Calculated properties

* potassium titanium fluoride K2TiF5 (Pnma), (010)-oriented surface, top layer a half layer of K2F, then F: r²SCAN+U E_surf 0.41 J/m²
* terbium indium nitride Tb3InN (Pm-3m), (110)-oriented surface, top layer a half layer of Tb, then TbInN: r2SCAN E_surf 1.46 J/m²
* C15 Pt2La (110) (Fd-3m), top layer a half layer of LaPt, then Pt: r2SCAN E_surf 1.38 J/m²
* Sr3LiSbO6 (11-20) (R-3c), top layer 2 Sr, then 2 O: r2SCAN E_surf 1.07 J/m²
* cobalt iron oxide Co2FeO4 (Imma), (011)-oriented surface, top layer a half layer of Fe, then Co: r²SCAN+U E_surf 1.80 J/m²
* zirconium lead carbide Zr2PbC (P6_3/mmc), (10-10)-oriented surface, top layer Pb (out of Zr2Pb), then 2 Zr (out of Zr2Pb) and 2 C: r2SCAN E_surf 1.48 J/m²
* C15 Co2Zr (100) (Fd-3m), top layer a half layer of Zr, then 2 Co: r2SCAN E_surf 2.35 J/m²
* AgTeO5N (100) (Pbcn), top layer O, then O and AgTeON: r2SCAN E_surf 0.30 J/m²
* SbO2 (Pnna), (011) surface, ending in 0.5 O (out of 2 O) over half a plane of Sb, 1.5 O (out of 2 O) and Sb: r2SCAN E_surf 1.02 J/m²
* B2 BePd (110), top layer BePd, then BePd: r2SCAN E_surf 1.79 J/m²
* Ba3Ge5 (Cmcm), (110) surface, ending in Ge over Ba: r2SCAN E_surf 0.66 J/m²
* HoPtAl intermetallic (Pnma), (001)-oriented surface, top layer Ho, then Pt: r2SCAN E_surf 1.62 J/m²
* double perovskite WNiBa2O6 (111), top layer a half layer of Ni, then BaO3: r²SCAN+U E_surf 1.07 J/m²
* NbIr intermetallic (Pmma), (101)-oriented surface, top layer Ir, then Nb: r2SCAN E_surf 2.74 J/m²
* Ca13Rh2 intermetallic (P-1), (111)-oriented surface, top layer Ca, then Ca, Ca, Ca, Ca, Ca and Rh: r2SCAN E_surf 0.48 J/m²
* beryllium tin antimonide BeSnSb2 (I-42d), (101)-oriented surface, top layer a half layer of Sb, then Sn: r²SCAN+rVV10 E_surf 0.89 J/m²
* CuAu-ordered In0.5Al0.5As (001) (P-4m2), top layer a half layer of In, then As: r²SCAN+rVV10 E_surf 1.02 J/m²
* CoSc7Cl12 (R-3), (31-42) surface, ending in Sc over CoSc5Cl12: r2SCAN E_surf 0.50 J/m²
* Nb2B3 (Cmcm), (131) surface, ending in B over B and Nb: r2SCAN E_surf 2.56 J/m²
* BaPdIn2 intermetallic (Cmcm), (100)-oriented surface, top layer BaPdIn2, then BaPdIn2: r2SCAN E_surf 0.86 J/m²
* Pt5Ga3 intermetallic (Cmmm), (221)-oriented surface, top layer PtGa, then Pt3Ga: r2SCAN E_surf 1.23 J/m²
* titanium copper silicide TiCuSi (Pnma), (001)-oriented surface, top layer Cu, then Si: r2SCAN E_surf 2.19 J/m²
* rubidium potassium scandium fluoride Rb2KScF6 (I4/m), (001)-oriented surface, top layer a half layer of Rb, then F: r2SCAN E_surf 0.38 J/m²
* Sc6PTe3Se2 (C2/m), (131) surface, ending in Sc over Sc4PTe3Se2: r2SCAN E_surf 0.55 J/m²
* SrPd2Cu3 (P6/mmm), (10-11) surface, ending in half a plane of Cu over Pd: r2SCAN E_surf 1.34 J/m²
* dysprosium molybdenum sulfide DyMo6S8 (R-3), (11-20)-oriented surface, top layer a half layer of S, then a half layer of S and Mo: r2SCAN E_surf 0.57 J/m²
* La2NiRh2 intermetallic (Cmce), (110)-oriented surface, top layer a half layer of Ni, then LaRh: r2SCAN E_surf 1.15 J/m²
* Cu2BaSi2O7 (011) (Pnma), top layer O, then O and Si: r2SCAN E_surf 0.92 J/m²
* BaNbO3 (P63/mmc), (10-10) surface, ending in half a plane of Ba2O2 over 2 O: r2SCAN (remark: The ionisation energy lies outside the usual range, so it may be wrong) E_surf 1.03 J/m²
* MgVRhIr intermetallic (P4mm), (100)-oriented surface, top layer a half layer of RhIr, then MgV: r2SCAN E_surf 2.29 J/m²
* calcium manganese fluoride Ca4MnF10 (R-3m), (0001)-oriented surface, top layer F, then Ca, F, F, Ca, F and F: r²SCAN+U E_surf 0.48 J/m²
* CeGa2 (P6/mmm), (10-10) surface, ending in half a plane of Ce over Ga: r2SCAN E_surf 1.35 J/m²